First-principles data

Compound  Symmetry  Functional  Bulk modulus B0 [GPa]
NiPt2Ta  I4/mmm  r²SCAN  276
AlFO  Pmn2_1  r²SCAN  152
GaGeKSe4  I-4  r²SCAN+rVV10  22
Co2S3Se  P2_1  r²SCAN  110
AsNi3Sb  Pnma  r²SCAN  135
LiIrTeO6  P-31c  r²SCAN  76
C3Hf4O  Pm-3m  GGA-PBEsol  252
BSZr  Cmcm  r²SCAN+rVV10  72
ThNi3  Immm  r²SCAN+rVV10  145
B3FO5Sr  P2_1  r²SCAN  123
Au2In3Na  Cmcm  r²SCAN  60
CaIrSi  P4/nmm  r²SCAN  81
BiTaO5  P-1  r²SCAN  117
MgFeGe2O6  C2/c  r²SCAN+U  132
Ba2GaIrO2  P4/nmm  r²SCAN  85
rhombohedral CaO4U  -  r²SCAN  154